With harmonic transition-state theory on rev-vdW-DF2, we obtain for the surface reaction AlH(CH3)2I* → Al(CH3)2I* + H* on the Al-terminated γ-TiAl(110) surface (remark: this method missed its lab check on barriers; an adsorbate has partly split; a reactant or product has no intact minimum) a log10 of the forward rate constant in s⁻¹ (200 °C) of 13.0, a log10 of the forward rate constant in s⁻¹ (300 °C) of 13.1 and a log10 of the forward rate constant in s⁻¹ (400 °C) of 13.1. Calculations on bond scission in a free P(OH)2 molecule to form P(OH) and OH with r2SCAN-D4//ωB97X-D3(BJ) (remark: not checked against measurements) yield a bond dissociation energy at 0 K of 3.97 eV. With r2SCAN+rVV10//rev-vdW-DF2, we obtain for splitting of chemisorbed SiHF into adsorbed SiF and a hydrogen adatom on Si-terminated TaSi2(10-12) (remark: not checked against measurements; the surface itself rearranges) a reaction energy (each species adsorbed separately) of -0.26 eV. Calculations on a C atom (bonded to 3 H and C; one of 2 alike) of gaseous diethyl ether (Et2O) (single molecule in vacuum) with HSE06 ΔSCF on r2SCAN+rVV10 geometries yield a core-level C 1s binding energy (from the vacuum level, calibrated to one measured line) of 290.63 eV and a core-level C 1s binding-energy shift (relative to C bonded to 4 H in gaseous CH4) of -0.21 eV. With RPBE//r2SCAN+rVV10, we obtain for the reaction HfCp(NMe2)3 → Hf(NMe2)3* + C5H5* (HfCp(NMe2)3 = (cyclopentadienyl)tris(dimethylamido)hafnium) on clean TiSi2(001) with the C54 structure (simulation cell cross-section 1.57 nm²) (remark: r2SCAN+rVV10 missed its lab check on barriers; a higher saddle may lie on the way; the adsorbed molecule has a nearly broken bond; the slab has a lower form) an activation barrier (from the adsorbed state) of 0.29 eV. Calculations on polar orthorhombic (Pca21) HfO2 with Si on 6.25% of the cation sites and uncompensated vacancies on 1.56% of the O sites (stress-free, one quasi-random Hf30Si2O63 cell) with r2SCAN+rVV10 (remark: not checked against measurements) yield a Hill bulk modulus of 204 GPa and a Hill shear modulus of 99 GPa. With r²SCAN, we obtain for an O atom (bonded to 1 Ga and 3 Zn; 2.95 Å from the defect) at an O vacancy holding one H (charge +1; as H on metal; the missing O was bonded to 1 In, 1 Ga and 2 Zn; nearest metals Zn at 2.0 Å, Zn at 2.0 Å, Ga at 2.2 Å, In at 2.9 Å and Zn at 3.1 Å) in amorphous 2:1:2 indium-gallium-zinc oxide (remark: not checked against measurements; a learned potential made the glass; includes a lasting rearrangement of the glass; without the cell's charged background, about 0.2 eV higher per unit of positive charge; with the core hole its sign may differ) an initial-state O 1s binding-energy shift (relative to its element's mean in the defect-free film) of 0.64 eV and an initial-state O 1s binding-energy shift (relative to the same atom without the defect) of 0.41 eV. With r2SCAN+rVV10, we obtain for a regular Si–Si linkage near the (001) Si/SiO2 interface (model #3) (1.6 Å into the Si from interface 1, total charge 0, reaction: Si-Si + H2 → Si-H + H-Si) (remark: one path at one site in one model; the reactants have a lower arrangement; not checked against measurements) an energy of the initial state relative to the neutral site alone and H2 in the gas of 0.71 eV. Calculations on a free-standing θ-Al2O3(100) slab (C2/m) with 8 cation layers (hkl relative to a 11.8 Å × 2.9 Å × 5.6 Å cell, unpassivated) with HSE06 on r2SCAN+rVV10 geometries (remark: not checked against measurements; the k-mesh can miss a band edge) yield an electron affinity (from the bulk band edge, mean of both faces) of 1.19 eV. With r2SCAN+rVV10, we obtain for the reaction O-[C5H13O2Si]* + Hf(OtBu)4 → O-Hf(OtBu)3* + [C5H13O2Si]OtBu* (Hf(OtBu)4 = tetrakis(tert-butoxo)hafnium) at a full inhibitor layer of trimethoxy(propyl)silane (bound by Si(nPr)(OMe)3 + H* → SiC5H13O2* + CH4O; 2.5 per nm²) on amorphous HfO2 surface bearing 6.7 OH groups per nm² (simulation cell cross-section 1.19 nm²) (remark: an unconfirmed saddle; one patch of a glass that a learned potential made) a Bader charge of the reacting Si atom at the transition state of 3.19 e and a Bader charge of the reacting Hf atom at the transition state of 2.67 e. With HSE06-D3(BJ)//r2SCAN+rVV10, we obtain for the etch step (*Si)3SiCl + HF(g) → (*Si)3SiF + HCl(g) (HF replacing Cl) on Si(111), with one Cl on each top Si atom (1.15 nm² cell) (remark: r2SCAN+rVV10 missed its lab check on barriers; a higher saddle may lie on the way) an activation barrier (from the adsorbed state) of 1.61 eV, a transition-state energy (relative to the separated reactants) of 1.48 eV and a reverse barrier (from the adsorbed products) of 1.72 eV. With r²SCAN, we obtain for a suspended (001)-oriented film, 1.18 nm in thickness, of niobium arsenide [I41md, #109] (8-atomic-layer slab, asymmetrically terminated, topmost layer Nb, 300 K, J ∥ lower-σ in-plane <100> axis) (remark: not checked against measurements; magnetic here, unlike the bulk, perhaps spuriously) a ballistic conductance per width of 3.81 G₀/nm, a ballistic conductance per cross-sectional area of 0.250 ×10¹⁵ S/m², a ratio to the bulk's ballistic conductance per area of 4.96, a ratio to the bulk's conductivity (at the same constant relaxation time) of 3.86 and a share of the ballistic conductance in the majority spin channel of 53 %.